Computed values

Crystal; Space group; System; Functional; Remark; Result
Al3Lu; Pm-3m; Lu-rich by 0.2 at.%; PBEsol + transition-state theory with r2SCAN vibrations; "the same calculation in r2SCAN missed its lab check on diffusion in compounds; a lower path may exist"; "diffusion activation energy Q of Lu for net transport, not tracer diffusion, at 300 °C 1.81 eV; log₁₀(D / cm² s⁻¹) for net Lu transport at 100 °C (non-tracer) -28.3; log₁₀(D / cm² s⁻¹) for net Lu transport at 300 °C (non-tracer) -19.7; log₁₀(D / cm² s⁻¹) for net Lu transport at 400 °C (non-tracer) -17.4"
lutetium monosilicide; Cmcm; stoichiometric composition; r2SCAN + transition-state theory with r2SCAN vibrations; "this method missed its lab check on diffusion in compounds; a lower path may exist"; "diffusion activation energy Q of Lu along [010] for net transport, not tracer diffusion, at 300 °C 5.08 eV; log₁₀(Db / cm² s⁻¹) for net Lu transport at 100 °C (non-tracer) -68.0; log₁₀(Db / cm² s⁻¹) for net Lu transport at 300 °C (non-tracer) -44.0; log₁₀(Db / cm² s⁻¹) for net Lu transport at 400 °C (non-tracer) -37.4; pre-exponential factor of the net-transport (non-tracer) diffusion coefficient of Lu along the b axis 5 cm²/s; b-axis diffusion activation volume of Lu for net transport, not tracer diffusion 1.53 atomic volumes"